Computed values

a free-standing (011) film of 8 cation layers cut from monoclinic (P21/c) HfO2 (with 3 H2O taken up on each face per 37 Å² cell) was studied in PBEsol on r²SCAN+rVV10 geometries (remark: the same calculation in r2SCAN+rVV10 missed its lab check), where its specific surface energy (mean of both faces, relative to the crystal and free H2O at 0 K) equals -0.3 J m⁻² and its E$_{ads}$ per H$_{2}$O on the clean slab (negative if exothermic) equals -1.471 eV. Within one-shot HSE06 on r²SCAN+rVV10 orbitals and geometries, a free-standing (001) film of 8 cation layers cut from monoclinic (P21/c) ZrO2 (with 2 H2O taken up on each face per 27 Å² cell) (remark: the same calculation in r2SCAN+rVV10 missed its lab check) is found to have a specific surface energy (mean of both faces, relative to the crystal and free H2O at 0 K) of 0.0 J m⁻² and an E$_{ads}$ per H$_{2}$O on the clean slab (negative if exothermic) of -1.219 eV. Within r²SCAN+rVV10, an unsupported (001) nanosheet comprising 8 cationic layers of m-Hf$_{0.5}$Zr$_{0.5}$O$_{2}$ (P21/c) (Hf and Zr in alternate planes, bare) (remark: not checked against measurements) is found to have a specific surface energy (mean of both faces) of 1.9 J m⁻², an E − E(bulk monoclinic P21/c) of 401.3 meV per cation, a total energy of the corresponding bulk phase relative to the bulk m-phase (P21/c) of 0.4 meV per cation and an abs(E$_{vac}$(top face) − E$_{vac}$(bottom face)) of 0.17 eV.